A-type lanthana, Si at the La position, overall spin moment 1 μB when the defect charge is 0, 0 μB when it is -1, metastable arrangement when it is 0
functional: DD-r2SCAN + one-dimensional multiphonon theory with HSE06 coupling
remark: one charge is never the lowest (negative U); depends on where the coupling is taken; such values missed their lab check badly, and real capture can be far faster
direct multiphonon capture cross-section at 300 K (electron capture at charge 0): 2.2e-16 cm²

a-InGaZnO4 (6.9 OH/nm²), band of the rock of CH3 bonded to Al (the lower in wavenumber of 2 such; 2 modes per cell) at the reacting site before the step O-H* + O-AlMe2* → (O)2AlMe* + CH4 (earlier: AlMe3 monomer binds at O-H and loses Me as CH4), 1.2 nm² per periodic cell
functional: PBEsol
remark: not checked against measurements; one small patch, and a learned potential made the glass; rough, from few k-points
infrared intensity (per cell, summed over both in-plane directions): 6.8 km/mol

rutile magnesium fluoride in #136, Ar interstitial, under the most favourable growth conditions for the dopant, Δμ_Ar = 0 eV relative to the elemental phase
functional: r2SCAN with HSE06 band edges
remark: a lower state may be missing; not checked against measurements
formation energy with Fermi level at valence band top (charge 0): 4.92 eV
formation energy with Fermi level in mid gap: 4.92 eV

amorphous In-Ga-Zn oxide (In:Ga:Zn = 3:2:1), O atom (bonded to 3 In and 1 Ga; 2.51 Å from the defect) at an O vacancy holding one H (charge +1; as H on metal; the missing O was bonded to 2 In, 1 Ga and 1 Zn; nearest metals Ga at 1.8 Å, Zn at 2.1 Å, In at 2.2 Å, In at 2.5 Å and In at 3.4 Å)
functional: LAK on r2SCAN geometries
remark: such values missed their lab check; a learned potential made the glass
quadrupole coupling C_Q of ¹⁷O: 2.42 MHz

amorphous In-Ga-Zn oxide (In:Ga:Zn = 1:3:6), Ga atom (bonded to 4 O; 3.61 Å from the defect) at interstitial H (charge +1; as a hydroxyl; nearest metals Ga at 2.5 Å, Zn at 2.6 Å, In at 3.0 Å, Zn at 3.0 Å and Zn at 3.1 Å)
functional: LAK on r2SCAN geometries
remark: such values missed their lab check; a learned potential made the glass
quadrupole coupling C_Q of ⁷¹Ga: 18.1 MHz

amorphous La2Si2O7, reaction Si-O + HF → Si-F + H-O of one molecule with one Si-O bond, at one 1.64 Å bond picked for a low product, with the attacked Si bonded to 4 O, and the leaving O to 1 Si and 2 La at angles of 96° and 108° to the bond
functional: PBE0-D3(BJ) on r2SCAN+rVV10 geometries
remark: barely checked against measurements; a learned potential made the glass; other bonds change too; probably about 0.2 eV too low, to judge by coupled cluster on molecules; the search is unsure in glasses with a metal; the highest of 2 saddles; includes the molecule's move from another atom, where it may react more easily; a higher saddle may lie on the way
activation barrier (from the molecule's lowest state beside the bond): 1.16 eV

bare monoclinic HfO2(-111), etch step Cl2(g) → Cl (on 1 Hf and 1 O) + Cl (on 1 Hf), with the surface's Hf-O parted (Cl2 breaking its Cl-Cl bond), 1.31 nm² cell
functional: rev-vdW-DF2//r2SCAN+rVV10
remark: not checked against measurements; a higher saddle may lie on the way; the saddle covers only a later part of the step
activation barrier (from the adsorbed state): 0.32 eV
transition-state energy (relative to the separated reactants): -0.34 eV

the first transition state in the aqueous cleavage of the Ge-O bond of Ge(OH)3-OSiH3 (a cluster model of SiGe's oxide) by acid hydrolysis with H3O⁺, 2 further explicit waters, etchant at 1 mol/L, associative path; at this point: Ge-O forms and H transfer
functional: B3LYP-D4/C-PCM
Ge-O distance (bond to the leaving group): 1.798 Å
magnitude of the imaginary frequency: 349 cm-1
Ge-O distance (forming bond): 2.577 Å
angle between the forming bond and the bond to the leaving group: 180 degrees

freestanding (001)-oriented film of θ-phase Al2O3 (C2/m, 6 cation layers thick), indexed on a 11.8 × 2.9 × 5.6 Å cell, 2×1 supercell, 2 O per face each replaced by 2 F, per 34 Å² cell
functional: LDA on r2SCAN+rVV10 geometries
remark: not checked against measurements
energy change from the bare film (per O replaced by 2 F, taking up HF and giving off H2O, negative if favorable): -3.063 eV

Hf(NH)Cl2(ads) → HfCl2(ads) + NH(ads) on mixed-terminated (Hf/N) HfN(100)
functional: optB88-vdW//rev-vdW-DF2
remark: the same calculation in rev-vdW-DF2 missed its lab check
activation barrier from the adsorbed reactant: 1.94 eV

zinc-blende cadmium telluride, K at the Cd position
functional: DD-RSH-CAM
remark: spin-orbit coupling matters here, and is left out; a lower state may be missing; this method missed its lab check
transition level above valence band (+1/-1): 0.64 eV
transition level below conduction band (+1/-1): 1.32 eV

amorphous In-Ga-Zn oxide (In:Ga:Zn = 1:4:1), Zn atom (bonded to 5 O; 2.91 Å from the defect) at an O vacancy holding one H (charge -1; as H on metal; the missing O was bonded to 2 Ga; nearest metals Ga at 1.9 Å, Ga at 2.3 Å, Zn at 2.6 Å, Ga at 2.9 Å and Zn at 3.0 Å)
functional: r2SCAN
remark: not checked against measurements; a learned potential made the glass; metals trap two of the electrons, and in HSE06 such forms are almost never as stable as charge +1; without the cell's charged background, about 0.2 eV higher per unit of positive charge; with the core hole its sign may differ
initial-state Zn 1s binding-energy shift (relative to its element's mean in the defect-free film): -0.29 eV
initial-state Zn 1s binding-energy shift (relative to the same atom without the defect): 0.26 eV

B3 aluminum phosphide, B interstitial, q = +1, defect density 1×10²⁰ cm⁻³, without phonon-carrier scattering
functional: HSE06 (partly with r2SCAN force constants) + T-matrix and Boltzmann transport
remark: the same calculation in r2SCAN missed its lab check on dopants that give free carriers; the defect's scattering is probably a little low; from a small supercell, whose images affect the defect strongly
mean phonon-defect scattering rate (1 THz): 0.29 ns⁻¹
mean phonon-defect scattering rate (1.5 THz): 2.2 ns⁻¹
mean phonon-defect scattering rate (2 THz): 14 ns⁻¹
mean phonon-defect scattering rate (3 THz): 200 ns⁻¹
mean phonon-defect scattering rate (4 THz): 94 ns⁻¹
mean phonon-defect scattering rate (6 THz): 76 ns⁻¹

Si-Ge bond oxidation by H2O2 + HF in water (SiGe, cluster model Si(OH)3-GeH3), 3 additional explicit water molecules, 1 M preassociated etchant, stepwise oxidation
functional: LC-ωPBE-D3(BJ)/SMD//B3LYP-D4
remark: this method missed its lab check; ωB97M-V's barriers for Ge and SiGe are far above those from measured etch rates
Gibbs energy barrier at 25 °C (largest rise from the reactants or any minimum reached first): 115.0 kJ/mol
log10 of the Eyring rate per bond in s⁻¹ (25 °C, 1 mol/L of preassociated etchant): -7.4

amorphous In-Ga-Zn-O (In:Ga:Zn = 1:1:4), In atom (bonded to 4 O; 3.53 Å from the defect) at an O vacancy holding two H (charge +2; as one H on metal and a hydroxyl; the missing O was bonded to 1 In, 1 Ga and 2 Zn; nearest metals Ga at 1.9 Å, Zn at 2.0 Å, In at 2.6 Å, Ga at 3.3 Å and Zn at 3.5 Å)
functional: LAK on r2SCAN geometries
remark: such values missed their lab check, which had only other elements; a learned potential made the glass; the structure isn't a minimum in HSE06
quadrupole coupling C_Q of ¹¹⁵In: -173 MHz

zircon (ZrSiO4), C at the Zr position
functional: DD-RSH-CAM
remark: the carriers may be the host's own; a charge may not be stable
transition level above valence band (+4/+3): 1.17 eV
transition level below conduction band (+4/+3): 6.83 eV
transition level above valence band (+3/+1): 1.96 eV
transition level below conduction band (+3/+1): 6.04 eV